| Compound | Space group | System | Functional | Remark | Result |
|---|---|---|---|---|---|
| LuTe | No. 187 | - | SCAN | - | DOS within ~0.2 eV of EF 0.972 states/eV per atom; Fermi velocity averaged over the Fermi surface 3.889 10⁵ m/s |
| AuNbB | No. 189 | same cell size and shape as NbNiB | HSE06 | - | DOS within ~0.2 eV of EF 0.308 states/eV per atom |
| RuGe | No. 191 | same cell size and shape as FeGe | PBEsol | - | DOS within ~0.2 eV of EF 1.248 states/eV per atom; maximum site-projected spin moment 0.000 Bohr magnetons; spin polarization ratio near the Fermi energy -9.87 % |
| W2TaCN2 | No. 5 | pressure: 5 GPa | PBEsol | - | DOS within ~0.2 eV of EF 0.305 states/eV per atom |
| ε-Ni3N | - | +2.4% (10-10) biaxial strain, out-of-plane dimension fixed | r²SCAN | - | DOS within ~0.2 eV of EF 0.611 states/eV per atom; E_strain 15.68 meV atom⁻¹; average of the two in-plane principal stresses (tension taken as positive) 10.09 GPa |
| Ti4Mg2CN | No. 164 | - | r²SCAN | - | DOS within ~0.2 eV of EF 0.610 states/eV per atom |
| Cu7P | Fm-3m | - | r²SCAN | - | DOS within ~0.2 eV of EF 0.294 states/eV per atom |
| Ag3SrSi2 | No. 191 | - | revTPSS | - | DOS within ~0.2 eV of EF 0.479 states/eV per atom |
| CdZnPb2As4 | I-4 | on the lattice of MgZnPb2As4 | PBEsol | - | DOS within ~0.2 eV of EF 0.083 states/eV per atom |
| In5LiCa | No. 123 | same cell size and shape as CaZnIn5 | rSCAN | - | DOS within ~0.2 eV of EF 0.450 states/eV per atom |
| Zn2BaGeSi | No. 107 | - | LDA | - | DOS within ~0.2 eV of EF 0.202 states/eV per atom |
| LaAuZn2Si | Imm2 | on the lattice of LaAuZn2Ge | r²SCAN | - | DOS within ~0.2 eV of EF 0.341 states/eV per atom; free-carrier plasma energy averaged over all directions 4.818 eV; orientationally averaged ρλ figure of merit 15.98 10⁻¹⁶ Ω m² |
| AlNiMn | No. 129 | - | r²SCAN | - | DOS within ~0.2 eV of EF 0.804 states/eV per atom; VRH shear modulus G 107.4 GPa; polycrystalline Young's modulus (Hill) 274.3 GPa; C11 312.3 GPa; C12 135.8 GPa; C13 171.3 GPa |
| PdSb2 | No. 225 | - | HSE06 | - | DOS within ~0.2 eV of EF 0.259 states/eV per atom; Fermi velocity averaged over the Fermi surface 7.729 10⁵ m/s |
| IrV | No. 123 | same cell size and shape as VNi | revTPSS | - | DOS within ~0.2 eV of EF 0.894 states/eV per atom; Fermi velocity averaged over the Fermi surface 5.921 10⁵ m/s |
| LaPt2CuSi2 | P-3m1 | on the lattice of LaPt2PdSi2 | PBEsol | - | DOS within ~0.2 eV of EF 0.534 states/eV per atom; free-carrier plasma energy averaged over all directions 5.277 eV; unscreened plasma energy in the basal plane 5.985 eV; bare c-axis plasma frequency ωp,c 3.448 eV; orientationally averaged ρλ figure of merit 11.34 10⁻¹⁶ Ω m²; product of resistivity and electron mean free path in the ab plane 9.367 10⁻¹⁶ Ω m² |
| Cd3Sn2SeTe4 | I4mm | - | r²SCAN | - | DOS within ~0.2 eV of EF 0.153 states/eV per atom |
| AuCo4Sc | No. 216 | - | HSE06 | doubtful | DOS within ~0.2 eV of EF 0.394 states/eV per atom |
| Nb3Ir | Pm-3n | - | MS2 | - | DOS within ~0.2 eV of EF 0.621 states/eV per atom |
| ordered Mg0.2Zn0.8 | No. 87 | - | PBEsol | - | DOS within ~0.2 eV of EF 0.314 states/eV per atom; free-carrier plasma energy averaged over all directions 9.503 eV; unscreened plasma energy in the basal plane 9.703 eV; bare c-axis plasma frequency ωp,c 9.089 eV; orientationally averaged ρλ figure of merit 7.218 10⁻¹⁶ Ω m²; product of resistivity and electron mean free path in the ab plane 6.967 10⁻¹⁶ Ω m² |
| MoV | No. 227 | - | PBEsol | - | DOS within ~0.2 eV of EF 0.794 states/eV per atom; Fermi velocity averaged over the Fermi surface 5.596 10⁵ m/s |
| AlAu4Sc | No. 216 | - | OFR2 | - | DOS within ~0.2 eV of EF 0.267 states/eV per atom |
| MgY2 | P4/mmm | - | HSE06 | - | DOS within ~0.2 eV of EF 1.040 states/eV per atom |
| Ga2VTa | No. 38 | +1.6% (001) biaxial strain, out-of-plane dimension fixed | PBEsol | - | DOS within ~0.2 eV of EF 0.384 states/eV per atom; Fermi velocity averaged over the Fermi surface 3.321 10⁵ m/s; E_strain 8.906 meV atom⁻¹; average of the two in-plane principal stresses (tension taken as positive) 5.702 GPa |